Calculated properties

With r²SCAN, we obtain for amorphous Hf50La25Te25 oxide (remark: a learned potential made the glass) a static dielectric constant of 18.6. With r2SCAN with HSE06's shift, we obtain for amorphous Ta78La13Al9 oxide (remark: a learned potential made the glass) a calculated Tauc gap of 4.80 eV and an index of refraction at 633 nm of 2.032. Calculations on non-crystalline Zn-Ge-Ga-Sn-O (cation ratio Zn:Ge:Ga:Sn = 53:25:13:9) with r²SCAN (remark: a learned potential made the glass) yield a static dielectric constant of 12.0. With r2SCAN+rVV10, we obtain for non-crystalline IGTO (Sn:Ga:In = 58:25:17) (remark: a learned potential made the glass) a density ρ of 6.350 g cm⁻³, an E-modulus of 120 GPa, an average number of nearest neighbors per cation of 5.52, a mean bond distance of 2.045 angstrom and a ΔE_f of -1.81 eV/atom. Calculations on non-crystalline Si26.9Al9B4.9O28.4N30.8 with r2SCAN+rVV10 (remark: a learned potential made the glass) yield a density ρ of 2.776 g cm⁻³, an E-modulus of 169 GPa, an average number of nearest neighbors per cation of 3.96, a mean bond distance of 1.709 angstrom and a ΔE_f of -1.91 eV/atom. With r²SCAN, we obtain for non-crystalline Al-doped Nb2O5 (23 cation % Al) (remark: a learned potential made the glass) a static dielectric constant of 16.6. With r2SCAN+rVV10, we obtain for non-crystalline In-Si-Zn-O (cation ratio In:Si:Zn = 67:21:12) (remark: a learned potential made the glass) a density ρ of 5.849 g cm⁻³, an E-modulus of 95.1 GPa, an average number of nearest neighbors per cation of 5.14, a mean bond distance of 2.052 angstrom and a ΔE_f of -2.05 eV/atom. Calculations on non-crystalline La-doped HfO2 (20 cation % La) with r2SCAN with HSE06's shift (remark: a learned potential made the glass) yield a calculated Tauc gap of 5.44 eV and an index of refraction at 633 nm of 2.089.